mBEEF predicts that tetragonal SnFCl (P4/nmm) has a theoretical band gap of 2.91 eV. DFT (r2SCAN) predicts that orthorhombic Sc3HfZr2Ru6 (Immm) has a density of 9.152 g/cm³, a mean distance to the nearest neighbour of 2.780 Å, a lattice constant a of 4.554 Å, a lattice constant b of 6.431 Å, a lattice constant c of 13.66 Å and a mean distance from Zr to its 8 nearest neighbours of 2.789 Å. GFN1-xTB (tight binding) predicts that In5NP4 (R3m) has a bulk modulus of 66 GPa. CHGNet 0.3.0 (machine-learned potential) gives PtCu2 (P-3m1) a lowest optical phonon at the zone centre (negative if imaginary) of 68.71 cm⁻¹.